| Formula | Space group | System | Method | Remark | a_iso(⁶⁷Zn) [MHz] | Axial hyperfine parameter b(⁶⁷Zn) (where A∥ = a + 2b) [MHz] |
|---|---|---|---|---|---|---|
| wurtzite ZnO | P6_3mc | copper–sodium complex (Cu_Zn–Na_Zn), charge 0, spin 1, about Cs symmetry, nucleus: Zn with 4 O at 1.95 to 2.04 Å, 3.23 Å from the atom with the most spin, mean of 2 alike | r²SCAN on HSE06 geometries | the isotropic part lacks core polarization | -4.16 | -0.69 |